Calculated properties

C6H14ClGdN10O7 (space group P-1, #2) by r2SCAN+rVV10 => elastic stiffness C44 10.6 GPa, elastic stiffness C55 10.2 GPa, elastic stiffness C66 10.8 GPa, elastic stiffness C14 -3.9 GPa, elastic stiffness C15 -3.7 GPa, elastic stiffness C16 -2.2 GPa
NpCl4F (space group I4/m, #87) by r2SCAN+rVV10 => principal component of the electric field gradient at the chlorine site 6.82 ×10²¹ V/m², quadrupole asymmetry parameter for chlorine 0.36, Cl NQCC (absolute value) 13.5 MHz, highest nuclear quadrupole resonance frequency of chlorine 6.88 MHz, principal component of the electric field gradient at the fluorine site 6.61 ×10²¹ V/m², quadrupole asymmetry parameter for fluorine 0.36
Sc2Ir12B7 (space group P-6) by r²SCAN => volume 12 Å^3/atom
C5H4O3 (space group P21/c, #14) by r2SCAN+rVV10 => m_h* (⊥ bc plane) 5.7 m_e, b-axis hole mass m_h,b 7.3 m_e
Fe2HgS2 (space group I4/mmm, #139) by r2SCAN+rVV10 shifted to the HSE06 gap => refractive index perpendicular to the c axis at 589 nm 3.80, refractive index n in the crystallographic c direction at λ = 589 nm 2.75
BaReO4Cl (space group Pmn21) by r²SCAN => volume 19 Å^3/atom
PuICl (space group P3m1) by r2SCAN+rVV10 => interband ε_2 at 3 eV 0.99, interband ε_2 at 5 eV 2.5
BaHgPaBr6 (space group P-31c) by HSE06 => computed VBM–CBM gap 2.8 eV
Mg3Ag2F8 (space group C2/m, #12) by r²SCAN => ΔH_f -3.0 eV/atom
LaAg9Zn3 (space group C2/m) by r²SCAN => elastic stiffness C44 36.5 GPa, elastic stiffness C55 19.1 GPa, elastic stiffness C66 19.7 GPa, elastic stiffness C15 -4.3 GPa, elastic stiffness C25 -2.0 GPa, elastic stiffness C35 1.1 GPa
Ni2TlS2 (space group I4/mmm, #139) by r²SCAN => magnitude of the Ni spin magnetic moment with spin-orbit coupling 0.98 μB, magnitude of the S spin magnetic moment with spin-orbit coupling 0.18 μB
Mg2GaAl9 (space group P4/mmm) by r²SCAN => CIE L* 95, redness (a*) -1, b* coordinate in CIELAB colour space -1, CIELAB chroma 1
PrKGeSe4 (space group P21, #4) by r2SCAN+rVV10 => elastic stiffness C44 9.8 GPa, elastic stiffness C55 13.7 GPa, elastic stiffness C66 13.4 GPa, elastic stiffness C15 -8.3 GPa, elastic stiffness C25 0.7 GPa, elastic stiffness C35 2.0 GPa
AcI2F (space group R3m, #160) by r2SCAN+rVV10 => mean Bader charge on actinium atoms 2.20 e, mean Bader charge on iodine atoms -0.67 e, mean Bader charge on fluorine atoms -0.86 e
Co2CaSiC (space group Cmcm, #63) by r²SCAN => unscreened intraband plasma energy 3.69 eV, lowest principal unscreened plasma frequency 3.37 eV, energy of the lowest plasmon mode 17.51 eV, solar-weighted absorptance of an optically thick sample 49 %, light transmittance τ_v of a 10 nm layer 22 %, spectral width of the indefinite-permittivity range 0.00 eV
CaYAgTe3 (space group C2/m) by r2SCAN+rVV10 => ΔH_f -1.3 eV/atom